cell of 16 MgO formula units in the NaCl structure with 2 Cd substituting for Mg, one quasi-random cell, stress-free, space group Fmmm by HSE06 on r2SCAN+rVV10 geometries (remark: not checked against measurements) => calculated energy band gap 5.15 eV
hydroxylated m-ZrO2(001) at a bridging OH coverage of 7.5 nm⁻², C atom (in C2H3O2; bonded to 2 O and C) of reacted acetic acid (split into C2H3O2 (on Zr) and H (on O)), surface coverage 0.93 nm⁻² by r2SCAN on r2SCAN+rVV10 geometries (remark: other products may be lower; less sure, as electrons probably drifted into a level that the hole pulls down) => net Bader charge of the core-ionized carbon atom, core-hole charge included 0.48 e, screening electrons gained by the adsorbate with the core hole (Bader count, which overstates charge transfer) 0.20
F-covered GaN(10-10) at a coverage of 6.1 F atoms/nm², starting from the clean surface, cell area 0.99 nm² by HSE06//r2SCAN+rVV10 (remark: a rebuilt layer, which a real surface needn't reach) => ΔE_vac vs. the unmodified surface (referenced to the potential deep in the slab) 1.36 eV
gaseous AlCl2(OSiH3), name: dichloro(siloxo)aluminium by binary-encounter-Bethe (BEB) theory on G0W0 levels//ωB97X-D3(BJ) (remark: not checked against measurements) => Maxwellian electron-impact ionization rate coefficient at T_e = 2 eV 2e-16 m³/s, Maxwellian electron-impact ionization rate coefficient at T_e = 3 eV 2.2e-15 m³/s, Maxwellian electron-impact ionization rate coefficient at T_e = 5 eV 1.7e-14 m³/s, Maxwellian electron-impact ionization rate coefficient at T_e = 10 eV 9.9e-14 m³/s
pristine Co(0001), band of the Mo-Cl stretch of Cl bonded to Co and Mo (mixed with the symmetric Co-O stretch of O bonded to two Co and Mo; 2 modes per cell) at the reacting site after the step MoO2Cl2 → MoOCl2* + O*, simulation cell of 0.8 nm² by r2SCAN+rVV10 (remark: not checked against measurements; the product may have lower forms) => integrated IR absorption intensity per cell, polarised along the surface normal 4.8 km/mol
amorphous oxide with a metal composition of In:Ga:Zn = 2:1:3, O atom (bonded to 1 In and 2 Ga; 2.95 Å from the defect) at an O vacancy (charge 0; the missing O was bonded to 1 In and 3 Zn; nearest metals In at 1.4 Å, Zn at 1.9 Å, Zn at 2.0 Å, Zn at 2.2 Å and Zn at 3.2 Å) by LAK on r2SCAN geometries (remark: such values missed their lab check; a learned potential made the glass) => C_Q(¹⁷O) 4.12 MHz
amorphous oxide with a metal composition of In:Ga:Zn = 1:4:1, O atom (neighbours Ga at 1.91 Å (which has 5 O), In at 2.06 Å (5 O), In at 2.16 Å (6 O)), no defects, quench #3, broadening = 1 eV, energy calibrated to expt. ZnO peak by r2SCAN with a full core hole (remark: not checked against measurements; a learned potential made the glass) => X-ray absorption cross-section σ at O K-edge peak 1 of 2 0.88 Mb, O K-edge XAS intensity at the top of peak 2 of 2 (as a cross section) 0.91 Mb
a Ga vacancy near the interface of pseudomorphic Al0.25Ga0.75N on GaN(0001), 1.6 Å into the Al0.25Ga0.75N from interface 1, the Ga face, (0001), of GaN against Al0.25Ga0.75N, at a site bonded to 4 N by HSE06 (remark: one site in one model; the defect moves or rebonds away from this site; this method missed its lab check; includes rebonding) => mass-weighted distortion ΔQ (+3/0) 11.5 amu^½ Å